GGA-PBEsol gives CaPd2As2 (#139) (-4.5% (001) biaxial strain, out-of-plane dimension fixed) a lowest optical-branch frequency at the BZ center (negative for an imaginary mode) of 79.00 cm⁻¹. GGA-PBEsol predicts that NaZn2 (#191) has a c13 of 24.90 GPa, a c33 of 40.83 GPa, a c44 of 18.63 GPa, a ν (Hill average) of 0.254, a speed of sound (longitudinal, polycrystalline) of 3.772 km/s and a transverse sound velocity vt of the polycrystalline aggregate of 2.167 km/s.